compound; space group; case; functional; remark; result
CuNb2O6; P-1; (100) surface, 10.9 Å film; GGA-PBEsol; not the ground state; conduction band minimum below the vacuum level 5.6 eV
ZrIrNiAl; F-43m; -; GGA-PBEsol; -; frequency of the lowest Γ-point optical mode (negative values denote imaginary frequencies) 111.6 cm⁻¹
rhombohedral CdAlAsS; R3m; -; r²SCAN; -; cell volume per atom 24 A^3/atom
monoclinic BaCu2Ga5; C2/m; -; GGA-PBEsol; -; theoretical E_gap 0.0 eV
Sc2TeSe; P63/mmc; S substituting for Te, 1 in 8; r2SCAN+SOC; -; density of electronic states g(E) within roughly 0.4 eV on either side of the Fermi level 0.484 states/eV per atom
V2GaC; P63/mmc; Fe substituting for V, 25% Fe; r2SCAN+rVV10; -; "density of electronic states g(E) within roughly 0.4 eV on either side of the Fermi level 0.484 states/eV per atom; near-E_F spin polarization -25.02 %; total magnetic moment per cell 1.833 μB; maximum site-projected spin moment 1.987 μB"
YbNiSb; F-43m; -; GGA-PBEsol; doubtful; density of electronic states g(E) within roughly 0.4 eV on either side of the Fermi level 4.457 states/eV per atom
Ru2Al3Ga; C2; -; PET-OMat-S+D3(BJ) (machine-learned potential); -; "transverse sound velocity v_t of the polycrystalline aggregate 3.666 km s⁻¹; θ_D from the mean sound velocity 507.8 K"
rhombohedral Y4AuCu2Zn (10-10); R-3m; film thickness 4.3 Å; r2SCAN+SOC; doubtful: it includes the strain energy of another functional's geometry; surface energy per unit area 1.2 J m⁻²
trigonal InMnGaF6 (11-20); P312; film thickness 8.1 Å; r2SCAN+rVV10; doubtful: it includes the strain energy of another functional's geometry; surface energy per unit area 0.5 J m⁻²
Ga6Al2N5P3; Cm; Sn substituting for P (site 3 of 3), 1 in 6; r²SCAN; doubtful: the k-mesh, or the interpolation on it, may be too coarse; density of electronic states g(E) within roughly 0.4 eV on either side of the Fermi level 0.063 states/eV per atom
monoclinic Ca2PdAu; P21/m; -; GGA-PBEsol; without LO-TO splitting; highest-frequency Γ mode without LO–TO splitting 207 cm⁻¹
rhombohedral Ca2Pd3Zn; R-3m; Zr on the Ca site (ZrCa), 1 in every 8 substituted; LDA; doubtful: it includes the strain energy of another functional's geometry; substitution energy 1.0 eV
tetragonal LaY14Zr; P4/mmm; -; r²SCAN; -; "a-axis lattice constant 7.192 angstrom; lattice constant c 10.06 angstrom"
hexagonal TiZn3 (0001); P63/mmc; film thickness 10.7 Å; vdW-DF-C09; -; density of electronic states g(E) within roughly 0.2 eV on either side of the Fermi level 0.858 states/eV per atom
RhAgTe4; P2/m; (100) surface, 15.4 Å film; r²SCAN; -; surface energy per unit area 0.3 J m⁻²
trigonal Ti3NiS6; P-31c; Hf on the Ti site (HfTi) (site 2 of 2), 1 in every 12 substituted; r2SCAN+SOC; -; density of electronic states g(E) within roughly 0.4 eV on either side of the Fermi level 0.444 states/eV per atom
orthorhombic Li2AgAsSe2S2; Fmm2; -; vdW-DF-C09; -; ΔH_f -0.5 eV/atom
orthorhombic NiBi3 (010); Pnma; film thickness 10.2 Å; HSE06; -; E_vac − E_F 4.2 eV
orthorhombic SnTeS4; Pmn21; 2D slab, 2 layers thick; HISS; -; "theoretical lowest direct bandgap 1.755 eV; directionally averaged hole effective mass (harmonic mean) 0.506 m_0"
L10 AuCu; P4/mmm; Zn on the Cu site (ZnCu), 1 in every 16 substituted; r²SCAN; -; "a-axis lattice constant 2.898 angstrom; lattice constant c 3.472 angstrom; doped-site bond distance d_avg, averaged over the 12 nearest neighbours 2.768 angstrom; relative change in mean atomic volume 0.401 %"
orthorhombic Ce4Cu3PtIn2; Amm2; -; r²SCAN; -; cell volume per atom 22 A^3/atom
trigonal GaSiO3; P-31m; -; HSE06; -; theoretical E_gap 5.4 eV
trigonal InCdTiCl6 (11-20); P312; film thickness 6.6 Å; r²SCAN; -; conduction band minimum below the vacuum level 4.1 eV